Computed values

| Formula | Case | Functional | Remark | Result |
|---|---|---|---|---|
| Sn at the Σ13 (510)[001] symmetric tilt grain boundary in bcc Mo | substituting on the most compressed Mo site, one solute atom per 0.76 nm² | r2SCAN | this method missed its lab check | impurity segregation energy with respect to the substitutional position in bulk Mo (negative = attractive) 0.00 eV |
| W at the coincidence interface of Mo(110) with β-Si3N4(0001) | one solute atom per 1.05 nm², matched at 15:2 surface cells, rotated by 19.5°, Si3N4 strained by 3.6% and 1.5% | PBEsol | not checked against measurements; an idealized interface, with no sites tried inside the Si3N4 | impurity segregation energy from substitutional solution in bulk molybdenum, energetically most favourable site (negative if bound) -0.01 eV |